formula  space group  case  functional  calculated band gap [eV]
Al1 Cr1 O6 V2  R3  -  GW (G₀W₀@r2SCAN)  0.83
Co1 S3 Tl1 V1  P21/m  -  HSE06  1.08
Ag2 Ge1 Se4 Zn1  I-4  -  GW (G₀W₀@r2SCAN)  1.46
Tl2Fe3S4  Ibam  -  HSE06  1.76
W0.875Cr0.125Te2  P63/mmc  statistically disordered mixed crystal  HSE06  0.69
Cl6 Na1 Te1  C2/m  -  HSE06  0.90
F1 P1 Sr1 Zn1  P4/nmm  -  GW (G₀W₀@r2SCAN)  2.11
Ag3Mg4F12  Im-3  -  HSE06  0.11